Calculated properties

Calculations on CHNH₂* → NH₂* + CH* on Si-terminated Mo₅Si₃(110) with RPBE//rev-vdW-DF2 yield an E_a from the adsorbed reactant of 0.87 eV. With RPBE, we obtain for a regular Si-O bond near the interface of HfO2/nitrided SiO2 on Si(001) (1.4 Å into the amorphous SiO2 from interface 2, the first interface of SiO2 with HfO2, total charge 0, reaction: Si-O + H2 → Si-H + H-O) (remark: one path at one site in one model; an end point may not be fully relaxed; not checked against measurements) a transition-state energy relative to the isolated neutral site and gas-phase H₂ of 2.43 eV and an energy of the final state with respect to the neutral site plus free H₂ of 1.86 eV. Calculations on the band of the bend of OH bonded to Hf (one mode per cell) at the reacting site before the step O-H* + MoOCl4 → O-MoOCl3* + HCl on hydroxylated (1̄11) surface of monoclinic HfO₂ with 2.3 terminal OH/nm² and 2.3 bridging OH/nm² (supercell cross-section 1.3 nm²) with r2SCAN+rVV10 (remark: other bonds also changed, which the equation doesn't show) yield a relative contribution of the named vibration to the band of 79 %. With PBEsol on r2SCAN geometries, we obtain for Ag migration by the vacancy mechanism in V2AlC [P63/mmc] (on Al's site, paired with a vacancy of Al) (remark: not checked against measurements) a solute–vacancy binding enthalpy at 0 K (positive when the pair is bound) of -0.07 eV. With r2SCAN+rVV10, we obtain for an interstitial H defect in the near-interface region of an amorphous HfO₂/monolayer WS₂ stack (at a depth of 0.4 Å inside the single-layer WS₂ measured from interface 1, with 1 O bond(s) in the +1 charge state and 1 Hf bond(s) in the -1 charge state) (remark: one site in one model; one charge is only metastable; its depth differs with its charge; the same calculation in HSE06 missed its lab check) a trap energy above the valence band of 1L WS₂, +1/-1 transition of 1.90 eV. Calculations on gaseous GeCpMe3 (name: (cyclopentadienyl)trimethylgermane) with G0W0@ωB97X-D3(BJ)//ωB97X-D3(BJ) (remark: not checked against measurements) yield an ionization energy of occupied level 14, counted from the highest, degenerate levels grouped of 22.0 eV, an ionization energy of occupied level 15, counted from the highest, degenerate levels grouped of 22.1 eV, an ionization energy of occupied level 16, counted from the highest, degenerate levels grouped of 22.9 eV and an ionization energy of occupied level 17, counted from the highest, degenerate levels grouped of 26.3 eV. With r2SCAN+rVV10, we obtain for the reaction O-H* + O-POCl2* → (O)2POCl* + HCl (later ligand exchange; following O-H* + POCl3 → O-POCl2* + HCl; the grafted P is bonded to one O of the surface) on amorphous SiO₂ surface bearing 4.1 OH groups per nm² (periodic surface cell, 1.45 nm²) (remark: this method missed its lab check on barriers; one patch of a glass that a learned potential made) an activation energy barrier (E_a) of 1.92 eV and a barrier for the back reaction of the adsorbed products of 1.88 eV. Calculations on In-for-Ir substitution in amorphous Ir₄₅Ta₅₅ (unweighted average over sites) with RPBE on r2SCAN geometries (remark: the same calculation in r2SCAN missed its lab check; a learned potential made the glass; some hops end in hardly any well; only 2 sites gave a value; sites were chosen for an easy hop of the host's atom) yield a relative activation energy for vacancy hopping vs Ir (barrier difference less binding) of -0.61 eV. Calculations on the reaction Si-OH + H2S → Si-SH + H2O of one molecule with one Si-OH bond in amorphous SiO2 with one OH group to six Si (modelled as Si36O75H6) (at one 1.62 Å bond picked for a low product, with the attacked Si bonded to 4 O, and the leaving O to 1 H and 1 Si at an angle of 118° to the bond) with rev-vdW-DF2 on r2SCAN+rVV10 geometries (remark: barely checked against measurements; the glass is a bond-switching model; probably about 0.2 eV too low, to judge by coupled cluster on molecules) yield a transition state energy E_TS (referenced to the free gas and pristine glass) of 1.36 eV and an E_a (from the molecule's lowest state next to the bond) of 2.01 eV. With r2SCAN meta-GGA, we obtain for an O atom (bonded to 2 In and 1 Ga at 1.82 to 2.17 Å) in amorphous In-Ga oxide (In:Ga = 1:2) (defect-free, quenched sample 5) (remark: such values missed their lab check; a learned potential made the glass) a C_Q (e²qQ/h) of ¹⁷O of 5.45 MHz and an asymmetry parameter η of the electric field gradient tensor of 0.57. Calculations on the reaction Si-CH3 + H2S → Si-SH + CH4 of one molecule with one Si-CH3 bond in low-k organosilicate glass (SiCOH) with a 1:3 CH3:Si ratio (Si₃₀C₁₀O₅₅H₃₀ supercell) (molecule alongside but not yet reacted, at one 1.84 Å bond between the attacked Si (bonded to 3 O, 1 C) and the leaving C (bonded to 3 H, 1 Si, at 111°, 111° and 111° to the bond), selected for its low transition state) with r2SCAN+rVV10 (remark: the glass is a bond-switching model) yield a net Bader charge of the silicon atom under attack of 3.16 e, an AIM charge on the departing carbon atom of -0.75 e, a q_Bader(S of the molecule) of 0.05 e and a Bader charge of the transferred hydrogen of -0.01 e. With r2SCAN meta-GGA, we obtain for an O atom (bonded to 4 In; 3.90 Å from the defect) at interstitial H (charge -1; as a hydroxyl; nearest metals In at 2.5 Å, In at 2.6 Å, In at 2.7 Å, In at 2.8 Å and In at 2.9 Å) in amorphous In2O3 (remark: not checked against measurements; a learned potential made the glass; it may ionize in a larger cell; metals trap two of the electrons, and in HSE06 such forms are almost never as stable as charge +1; includes a lasting rearrangement of the glass; without the cell's charged background, about 0.2 eV higher per unit of positive charge; with the core hole its sign may differ) a ΔE_B(O 1s, initial state) with respect to the pristine-film O average of -0.33 eV and a ΔE_B(O 1s, initial state) with respect to the same site in the defect-free cell of -0.50 eV. Calculations on an O atom (bonded to 2 Ga and 2 Zn; 2.62 Å from the defect) at an O vacancy (charge +2; the missing O was bonded to 2 Ga and 1 Zn; nearest metals Ga at 1.6 Å, Ga at 2.0 Å, Zn at 2.0 Å, Zn at 3.0 Å and Zn at 3.4 Å) in amorphous gallium zinc oxide with an atomic Ga:Zn ratio of 1:1 with r2SCAN meta-GGA (remark: not checked against measurements; a learned potential made the glass; includes a lasting rearrangement of the glass; without the cell's charged background, about 0.2 eV higher per unit of positive charge; with the core hole its sign may differ) yield a ΔE_B(O 1s, initial state) with respect to the pristine-film O average of -0.10 eV and a ΔE_B(O 1s, initial state) with respect to the same site in the defect-free cell of -0.31 eV. With HSE06 on r2SCAN geometries, we obtain for a Ga atom (bonded to 4 O at 1.82 to 1.86 Å) (the lower in coupling of 2 such) in amorphous gallium zinc oxide with an atomic Ga:Zn ratio of 2:1 (defect-free quenched configuration #3) (remark: such values missed their lab check; a learned potential made the glass) a C_Q(⁷¹Ga) of 10.3 MHz. With DD-PBE0 on HSE06 geometries, we obtain for the point defect Cr_Sn in tetragonal rutile SnO₂ (charge +1, spin 1/2, about D2h symmetry, nucleus: Sn with 6 O at 2.04 to 2.12 Å, 3.17 Å from the atom with the most spin, mean of 2 alike) (remark: the ground state is unsure; the isotropic part lacks core polarization) an isotropic component of the tin-119 hyperfine tensor of -373 MHz and an axial component b of the tin-119 hyperfine tensor (A∥ = A_iso + 2b) of -11.2 MHz. With HSE06 hybrid DFT, we obtain for the point defect Cd_Al in Al₂MgO₄ spinel [Fd3̄m] (remark: a lower state may be missing; a further charge may be stable; not checked against measurements) a maximum stable charge state of 1 e and a lowest stable defect charge state of -1 e.